CsCl-type PdAl, +2.25% shear strain between [110] and [001]; SCAN; density of states within about 0.2 eV of the Fermi energy 0.298 states/eV per atom; average Fermi velocity 10.89 10⁵ m/s; elastic strain energy 2.091 meV/atom; τ_shear 2.197 GPa
Ti2CoH2 (space group I4/mmm); PET-OMat-S (machine-learned potential); c44 51.52 GPa; ν (Hill average) 0.354; polycrystalline longitudinal elastic wave velocity vl 6.357 km s⁻¹; polycrystalline transverse sound velocity 3.025 km s⁻¹; θD from elastic constants 476.2 K
MgZrCu4 (space group F-43m); WC (remark: without LO-TO splitting); ω_max(Γ) 330 1/cm
MgTl2ZnF6 (space group Fm-3m); PET-MAD-S 1.6 (machine-learned potential); polycrystalline longitudinal elastic wave velocity vl 4.143 km s⁻¹; polycrystalline transverse sound velocity 2.223 km s⁻¹; θD from elastic constants 308.8 K
Na2In2SeTe3 (space group C2); PET-OMat-S (machine-learned potential); V/N 37.6 Å³ per atom
Pt4NbV3 (space group I4/mmm); SevenNet-0 (machine-learned potential) (remark: without LO-TO splitting); ω_max(Γ) 199 1/cm
WMo3N4 (space group P3m1); DFT-PBEsol (remark: doubtful); resistivity ρ at 300 K 70.1 μΩ·cm
K3Na3SbAs2H3 (space group R3); DSH; calculated energy gap 2.07 eV
Rb2Na2TiSe4 (space group C222); DFT (LDA); V/N 30.8 Å³ per atom
Sr3GeO5 (space group P-43m), at 15 GPa; DFT (LDA); calculated energy gap 2.55 eV
BeO (space group P42/mnm); DFT-HSE06; calculated energy gap 9.05 eV; vs measured: BeO (P63mc): band gap 10.6 eV
GaAsO4 (space group Cmmm); PET-OMAD-S (machine-learned potential) (remark: without LO-TO splitting); ω_max(Γ) 789 1/cm
MgPt2In (space group I4/mmm), -1.5% biaxial strain in the (001) plane; SevenNet-l3i5 (machine-learned potential) (remark: without LO-TO splitting); ω_max(Γ) 273 1/cm
In4PAsN2 (space group P-42m); DFT-PBEsol (remark: without LO-TO splitting); ω_max(Γ) 441 1/cm
WTiSi2 (space group Imm2); DFT-HSE06; V/N 14.5 Å³ per atom
Ta3VPt4Al4 (space group P-43m); DFT-PBEsol; formation enthalpy -0.61 eV atom⁻¹
BaTiO3 (space group R-3); DFT-PBEsol; lowest q = 0 optical phonon frequency ν_opt (minus sign if imaginary) 110.4 1/cm
FrRbK2OI2 (space group I4mm); SCAN+rVV10; V/N 38.4 Å³ per atom
FeNi2ZnN (space group P4/mmm); DFT-r2SCAN; formation enthalpy -0.13 eV atom⁻¹
YScCu2O2Se2 (space group P4mm); r2SCAN+D3(BJ)-ATM; lowest q = 0 optical phonon frequency ν_opt (minus sign if imaginary) 50.44 1/cm; average high-frequency dielectric constant 7.820; orientationally averaged refractive index in the long-wavelength limit 2.796
Ga2AlN2Sb (space group P3m1); DFT-r2SCAN (remark: without LO-TO splitting); ω_max(Γ) 684 1/cm
MgYPt2 (space group Fm-3m); PET-MAD-S 1.6 (machine-learned potential); V/N 18.8 Å³ per atom
LiZn2GaAl (space group F222); DFT (LDA); calculated energy gap 0.00 eV
In3AlAs3Sb (space group R3m); DFT-PBEsol; compression modulus 54 GPa
Mo4W5 (space group P-3m1), +4.5% shear strain between [1-100] and [0001]; DFT-r2SCAN (remark: doubtful); elastic strain energy 15.29 meV/atom
Zr4B2TeSe (space group P-6m2); DFT-PBEsol (remark: without LO-TO splitting); ω_max(Γ) 527 1/cm
InGa3Al2P6 (space group Cm); DFT-PBEsol; lowest q = 0 optical phonon frequency ν_opt (minus sign if imaginary) 56.74 1/cm; average high-frequency dielectric constant 9.922; orientationally averaged refractive index in the long-wavelength limit 3.150
Zr3Ru2NiGa3 (space group P-62m); BEEF-vdW; formation enthalpy -0.61 eV atom⁻¹
Cd5HgZn2S8 (space group P3m1); DFT-PBEsol (remark: doubtful); average high-frequency dielectric constant 6.800; average κL at room temperature 2.988 W/(m K); in-plane (⊥ c) lattice thermal conductivity at room temperature 3.524 W/(m K); lattice thermal conductivity κL along c at room temperature 1.916 W/(m K); average lattice thermal conductivity of the isotopically pure crystal at room temperature 3.057 W/(m K); orientationally averaged refractive index in the long-wavelength limit 2.608
V6C3N2 (space group C2/m), on the lattice of Ti6C3N2; WC; density of states within about 0.4 eV of the Fermi energy 0.702 states/eV per atom
ScZrAl (space group I4mm); DFT-PBEsol (remark: without LO-TO splitting); ω_max(Γ) 287 1/cm
LaMnSbO6 (space group P312), -2% biaxial strain in the (10-10) plane; MACE-MPA-0 (machine-learned potential); lowest q = 0 optical phonon frequency ν_opt (minus sign if imaginary) 106.4 1/cm